Simulation summary

compound & system & functional & remark & log10(sr) at 300 °C, with sr the reactive sticking coefficient without blocking by the layer \\
\hline
the reaction Mo(CH2CHCH2)Cp(CO)2* → MoCp(CO)2* + CH2CHCH2* on Mo(321) precovered with 6.6 CO per nm² & 1.67 nm² cell & harmonic transition-state theory on rev-vdW-DF2 & this method missed its lab check on clean surfaces' barriers; the barrier may be far too high, as the path may not begin at the reactant's lowest pose; any barrier to entering the layer is left out; the saddle is mainly another motion than the bond's breaking; may be too fast, as any rise to the separated fragments isn't counted & 0.0 \\
transfer of one hydrogen atom from HCOOH* to the surface, leaving HCOO*, on Ir(211) initially covered with 1.6 Cp rings/nm² & periodic surface cell of 1.82 square nanometres & harmonic transition-state theory on r2SCAN+rVV10//rev-vdW-DF2 & the same calculation in rev-vdW-DF2 missed its lab check on clean surfaces' barriers; any barrier to entering the layer is left out & 0.0 \\
CH₃CH(CH₃)OH(ads) → CH₃CH(CH₂)OH(ads) + H(ads) on Rh(111) at a F precoverage of 9.9 nm⁻² & periodic surface cell of 1.01 square nanometres & harmonic transition-state theory on r2SCAN+rVV10//rev-vdW-DF2 & the same calculation in rev-vdW-DF2 missed its lab check on clean surfaces' barriers; any barrier to entering the layer is left out; the slab's lower magnetic state isn't used; may be too fast, as any rise to the separated fragments isn't counted & 0.0 \\
reaction Ru(Me-amd)2(CO)2* → Ru(CH3NC(CH3)NCH2)(Me-amd)(CO)2* + H* on Ru(0001) precovered with 7.5 O per nm² & 1.59 nm² cell, Me-amd: N,N'-dimethylacetamidinate & harmonic transition-state theory on RPBE//rev-vdW-DF2 & may be too fast, as any rise to the separated fragments isn't counted & -25.5 \\